[HSE06] In2HfCl2Br4 (space group #12), (001) face, 11.9 Å thin film: theoretical bandgap = 3.8 eV
[HSE06] Ca4Fe4P4C3N (space group #107): density of states within about 0.4 eV of the Fermi energy = 0.270 states/eV per atom, spin polarisation in the vicinity of the Fermi level = 0.75 %, maximum spin magnetic moment on a single atom = 2.468 Bohr magnetons, CaFePN–CaFePC mixing energy (P4/nmm endmembers as reference) = -34.16 meV atom⁻¹